Computed values

At the ωB97X-D3(BJ) level, the gas-phase abstraction Cu(dmap)2 + H → Cu(CH3N(CH3)CH2CH(CH2)O)(dmap) + H2 (dmap: 1-dimethylamino-2-propoxide) shows a newly formed H–H bond length in the second product of 0.76 Å and a MBO of the newly formed H–H bond in the second product of 1.00.

At the ωB97X-D3(BJ) level, the transition state of the gas-phase protolysis TaH3Cp2 + HCOOH → TaH2(HCOO)Cp2 + H2 (singlet path) shows a H–H distance of the bond being formed of 0.87 Å and a forming-bond H-H bond order (Mayer) of 0.52.

At the ωB97X-D3(BJ) level, the reactant complex of the gas-phase protolysis MoH2(EtCp)2 + HCl → MoH(EtCp)2Cl + H2 (singlet) shows an interatomic distance for the H-H bond made in the reaction of 1.67 Å and a H–H Mayer bond order (bond formed in the reaction) of 0.05.